Computed values

* HgPb3Se3Te in R3m: mBJ calculated E_gap 1.16 eV
* GaZnAu₂La in No. 119: r²SCAN D_calc 10.56 g/cm^3, mean NN distance 2.745 Å, lattice parameter a 4.351 Å, cell length c 11.10 Å, average distance from the La site to its 16 nearest neighbors 3.446 Å